First-principles data

added carbon atom in amorphous Ta₃₆Si₁₄N₅₀, mean over cells, without zero-point energy / PBEsol on rescaled r2SCAN geometries (remark: not checked against measurements; a cell of the glass isn't fully settled; a most stable site has a host atom moved to another place, and a lower one may have been missed; a learned potential made the glass) / E_sol per atom at the most stable site, diamond reference 0.03 eV